hexagonal SnO [P6_3mc] by DFT-HSE06 -> calculated energy band gap 1.7 eV; vs expt.: SnO (P4/nmm): band gap = 0.7 eV (indirect, approximate)